First-principles data

- oxygen vacancy with 2 incorporated hydrogen atoms near the interface of amorphous HfO<sub>2</sub> on amorphous Al<sub>2</sub>O<sub>3</sub>, depth in a-Al<sub>2</sub>O<sub>3</sub> = 0.1 Å, relative to interface 1: DFT (r2SCAN) (remark: one site in one model; the passivant doesn't stay bonded at the defect; the defect moves or rebonds away from this site; a nearby site is lower; a lower state of another sort isn't counted; its depth differs with its charge; the same calculation in HSE06 missed its lab check) E(+4/+2) − E<sub>V</sub>, with E<sub>V</sub> of amorphous HfO<sub>2</sub> 2.48 eV
- interstitial O near the interface of amorphous HfO2 on amorphous SiO2, 5.3 Å into the amorphous HfO2 from interface 1, bonded to 2 O at charge +2, bonded to 3 Hf at charge -2: hybrid DFT (HSE06) (remark: one site in one model; the defect moves or rebonds away from this site; not converged with the cell's size; this method missed its lab check) E(+2/0) − E<sub>V</sub>, with E<sub>V</sub> of amorphous HfO<sub>2</sub> 1.19 eV, CTL (+2/0) depth below the a-HfO<sub>2</sub> CBM 4.36 eV, E(+2/0) − E<sub>V</sub>, with E<sub>V</sub> of amorphous SiO<sub>2</sub> 1.94 eV, CTL (+2/0) depth below the a-SiO<sub>2</sub> CBM 5.53 eV, E(0/-2) − E<sub>V</sub>, with E<sub>V</sub> of amorphous HfO<sub>2</sub> 1.80 eV, CTL (0/-2) depth below the a-HfO<sub>2</sub> CBM 3.76 eV